Simulation summary

α-quartz SiO2 (space group P3221), C on Si's site next to S on O's site, charge 0
functional: r2SCAN
Bader charge of O (mean over 2 atoms 1.9 Å from the defect's centre): -1.39 e
Bader charge of O (one atom 2.0 Å from the defect's centre): -1.39 e
Bader charge of Si (one atom 2.6 Å from the defect's centre): 3.11 e
Bader charge of Si (one atom 2.9 Å from the defect's centre): 3.23 e
Bader charge of Si (one atom 3.1 Å from the defect's centre): 3.23 e
Bader charge of O (one atom 3.2 Å from the defect's centre): -1.62 e